DFT results

When RbLuTe2 [R-3m] is calculated with PET-OMAD-S+D3(BJ) (machine-learned potential), the E_form is -1.2 eV/atom.
We ran hybrid DFT (HSE06) on ScRhPtZn [F-43m] and found that its computed electronic band gap is 0.0 eV.
We ran DFT (PBEsol) on InB4N3As2 [R3m] and found that its lowest q = 0 optical phonon frequency ν_opt (minus sign if imaginary) is 62.82 1/cm.
We ran HISS on TlIn3H4O4 [P1] and found that its computed electronic band gap is 1.3 eV.